DFT results

Compound	Space group	Case	Functional	Remark	Result
reaction Ti(C6H6)2* → Ti(C6H6)* + C6H6* on Si-terminated C54-TiSi2(111) precovered with 1.7 C6H6 per nm²	-	A = 1.82 nm²	optB88-vdW//rev-vdW-DF2	the same calculation in rev-vdW-DF2 missed its lab check on clean surfaces' barriers; the path may rise further; only an estimate, as no saddle converged	activation barrier from the adsorbed reactant 0.86 eV
N_Si–H complex near the Si(001)/Si3N4 interface	-	4.3 Å on the silicon side of interface no. 1	r²SCAN	one site in one model; the passivant doesn't stay bonded at the defect; not checked against measurements	binding energy (positive if bound) relative to a free H atom (charge 0 before and after) 3.03 eV; binding energy (positive if bound) relative to a free H atom (Fermi level at the VBM of Si) 2.22 eV; binding energy (positive if bound) relative to a free H atom (Fermi level at mid-gap of Si) 2.60 eV; binding energy (positive if bound) relative to a free H atom (Fermi level at the CBM of Si) 2.89 eV
GaN(10-10), with one NH2 on each top Ga and one H on each top N	-	reaction N-GaMe2* + NH3 + NH3 → N-GaMe(NH2)* + CH4 + NH3 (co-reactant's ligand exchange; following N-H* + GaMe3 → N-GaMe2* + CH4; the grafted Ga is bonded to one N and one NH2 of the surface), 0.99 nm² cell	HSE06-D3(BJ)//r²SCAN+rVV10	-	lowest unoccupied level of the slab (after the step, with any gaseous product gone, relative to vacuum) -2.18 eV
diamond-cubic Ge	Fd-3m	substitutional copper (CuGe), at the measured lattice, charge 0, spin 1/2, about Cs symmetry, nucleus: Ge with 1 Cu at 2.30 Å and 3 Ge at 2.45 Å, 2.3 Å from the atom with the most spin	HSE	probably depends on the cell's size; sensitive to the k-mesh; rough, as it's sensitive to the k-mesh; the isotropic part lacks core polarization	isotropic ⁷³Ge hyperfine coupling a 4.99 MHz; axial ⁷³Ge hyperfine coupling b (A∥ = a + 2b) 0.23 MHz